Calculated properties

## Sc<sub>8</sub>AsSe<sub>3</sub>S<sub>4</sub> [R-3m]
r²SCAN results
450 nm reflectance: 18 %
550 nm reflectance: 30 %
633 nm reflectance: 51 %
650 nm reflectance: 54 %

## Au4SnSb [C2/m]
r²SCAN results
450 nm reflectance: 73 %
550 nm reflectance: 79 %
633 nm reflectance: 80 %
650 nm reflectance: 80 %

## Sc<sub>3</sub>Ni<sub>2</sub>Ga<sub>3</sub> [P-62m]
r²SCAN results
450 nm reflectance: 50 %
550 nm reflectance: 51 %
633 nm reflectance: 58 %
650 nm reflectance: 60 %

## Y<sub>2</sub>IrSn<sub>4</sub> [Amm2]
r²SCAN results
450 nm reflectance: 51 %
550 nm reflectance: 51 %
633 nm reflectance: 51 %
650 nm reflectance: 50 %

## KAu<sub>3</sub>In<sub>4</sub> [P4/mmm]
r²SCAN results
450 nm reflectance: 66 %
550 nm reflectance: 76 %
633 nm reflectance: 78 %
650 nm reflectance: 78 %

## HfMnSi [P-62m]
r²SCAN results
450 nm reflectance: 43 %
550 nm reflectance: 53 %
633 nm reflectance: 53 %
650 nm reflectance: 54 %

## SrMgAu<sub>2</sub>Si<sub>2</sub> [P-3m1]
r²SCAN results
450 nm reflectance: 41 %
550 nm reflectance: 42 %
633 nm reflectance: 48 %
650 nm reflectance: 48 %

## La<sub>4</sub>SbSe<sub>2</sub>S [Imma]
r²SCAN+rVV10 results
450 nm reflectance: 25 %
550 nm reflectance: 22 %
633 nm reflectance: 15 %
650 nm reflectance: 14 %

## Ba<sub>2</sub>Cu<sub>4</sub>BiSb<sub>3</sub> [P-4m2]
r²SCAN results
450 nm reflectance: 49 %
550 nm reflectance: 42 %
633 nm reflectance: 36 %
650 nm reflectance: 35 %

## ordered Ba<sub>0.5</sub>Sr<sub>0.5</sub>Cu [P-6m2]
r²SCAN+rVV10 results
450 nm reflectance: 42 %
550 nm reflectance: 57 %
633 nm reflectance: 69 %
650 nm reflectance: 69 %

## BaGaF6 [R-3m]
r²SCAN results
450 nm reflectance: 2 %
550 nm reflectance: 1 %
633 nm reflectance: 1 %
650 nm reflectance: 2 %

## Zr<sub>2</sub>ZnP [P2<sub>1</sub>/m]
r²SCAN results
450 nm reflectance: 44 %
550 nm reflectance: 45 %
633 nm reflectance: 47 %
650 nm reflectance: 47 %